- potarite (HgPd): LDA density of states within about 0.2 eV of the Fermi level 0.251 states/eV per atom, mean Fermi velocity 9.898 10⁵ m/s
- (0 1 0) orthorhombic HfSi$_4$V surface (space group Amm2, #38), 7.1 Å film: r2SCAN density of states within about 0.2 eV of the Fermi level 0.354 states/eV per atom
- hexagonal NbSe$_2$ (space group P6$_3$/mmc, #194), sheet, 1 layer: PBE density of states within about 0.2 eV of the Fermi level 0.872 states/eV per atom
- hexagonal C$_2$GeTa (space group P6$_3$mc, #186): LDA density of states within about 0.2 eV of the Fermi level 0.315 states/eV per atom
- (1 0 0) orthorhombic ordered W$_{0.5}$Mo$_{0.5}$ surface (space group Cmmm, #65), 4.8 Å film: rev-vdW-DF2 density of states within about 0.2 eV of the Fermi level 1.977 states/eV per atom
- (1 0 1) tetragonal Sb$_2$Ti surface (space group I4/mcm, #140), 8.7 Å film: LDA density of states within about 0.2 eV of the Fermi level 0.687 states/eV per atom
- (1 1 0) face-centered cubic Al surface, 4.3 Å film: PBEsol (remark: doubtful) density of states within about 0.2 eV of the Fermi level 0.469 states/eV per atom
- rhombohedral PtTe (space group R$\bar{3}$m, #166), sheet, 2 layers: LDA density of states within about 0.2 eV of the Fermi level 0.489 states/eV per atom
- C$_2$La, (001) film, about 13 Å thick: r2SCAN density of states within about 0.2 eV of the Fermi level 0.317 states/eV per atom
- orthorhombic Ge$_4$NbTi (space group F222, #22): PBE density of states within about 0.2 eV of the Fermi level 0.356 states/eV per atom
- (1 0 0) tetragonal AgCo$_3$ surface (space group I4/mmm, #139), 3.7 Å film: PW91 density of states within about 0.2 eV of the Fermi level 1.092 states/eV per atom, spin polarisation near the Fermi level -67.09 %, largest spin moment on one atom 1.838 μB
- (1 0 0) orthorhombic NbO$_4$Ti surface (space group Cmmm, #65), 6.6 Å film: PBEsol density of states within about 0.2 eV of the Fermi level 0.459 states/eV per atom
- (1 0 1) ThCr2Si2-type As$_2$BaRh$_2$ surface, 11.5 Å film: LDA density of states within about 0.2 eV of the Fermi level 0.515 states/eV per atom
- (11$\bar{2}$0) trigonal C$_2$MoSi surface (space group P3m1, #156), 6.2 Å film: PBEsol density of states within about 0.2 eV of the Fermi level 0.353 states/eV per atom
- (1 1 0) γ-AlTi surface, 8.0 Å film: PBE density of states within about 0.2 eV of the Fermi level 1.107 states/eV per atom
- PtZn, (001) film, about 7 Å thick, with Hg for the outermost Pt: PBE (remark: doubtful) density of states within about 0.2 eV of the Fermi level 0.462 states/eV per atom
- (1 0 0) orthorhombic As$_2$CoMn surface (space group Pmn2$_1$, #31), 6.9 Å film: PBE density of states within about 0.2 eV of the Fermi level 0.601 states/eV per atom, spin polarisation near the Fermi level -1.13 %, largest spin moment on one atom 3.160 μB
- (1 0 1) tetragonal BNi$_2$ surface (space group I4/mcm, #140), 8.0 Å film: LDA density of states within about 0.2 eV of the Fermi level 0.613 states/eV per atom
- SnGe (space group R-3m): rVV10 (remark: doubtful) density of states within about 0.2 eV of the Fermi level 0.055 states/eV per atom
- Li2AlGa2As (space group P3m1): PBEsol density of states within about 0.2 eV of the Fermi level 0.205 states/eV per atom
- O$_2$W, (100) film, about 10 Å thick, with Se for the outermost O: vdW-DF-cx density of states within about 0.2 eV of the Fermi level 0.498 states/eV per atom
- AuIn$_2$, (111) film, about 11 Å thick, with Si for the outermost In: r2SCAN density of states within about 0.2 eV of the Fermi level 0.294 states/eV per atom
- CdO, (001) film, about 7 Å thick: PBEsol (remark: doubtful) density of states within about 0.2 eV of the Fermi level 0.068 states/eV per atom
- rhombohedral Al$_4$CuRu (space group R$\bar{3}$m, #166): PBE density of states within about 0.2 eV of the Fermi level 0.372 states/eV per atom
- (0 1 0) orthorhombic TaW surface (space group Cmmm, #65), 4.6 Å film: PBE density of states within about 0.2 eV of the Fermi level 1.292 states/eV per atom
- Ru (space group Fm-3m), (111) surface, 6.5 Å film: PBEsol density of states within about 0.2 eV of the Fermi level 0.967 states/eV per atom
- hexagonal NW (space group P$\bar{6}$m2, #187): r2SCAN density of states within about 0.2 eV of the Fermi level 0.500 states/eV per atom, mean Fermi velocity 7.246 10⁵ m/s
- monoclinic As$_2$BaNi$_2$ (space group C2/m, #12): PBE density of states within about 0.2 eV of the Fermi level 0.696 states/eV per atom
- Ti2Mo2CN (space group I-4m2), (100) surface, 4.2 Å film: vdW-DF-C09 density of states within about 0.2 eV of the Fermi level 0.754 states/eV per atom
- TiMoN2 (space group P-3m1), (10-10) surface, 9.8 Å film: PBEsol density of states within about 0.2 eV of the Fermi level 0.441 states/eV per atom
- Ba2N (space group R-3m), (11-20) surface, 9.8 Å film: r2SCAN density of states within about 0.2 eV of the Fermi level 0.418 states/eV per atom
- Zr4AlPb (space group P-6m2), (11-20) surface, 7.5 Å film: PBEsol density of states within about 0.2 eV of the Fermi level 1.087 states/eV per atom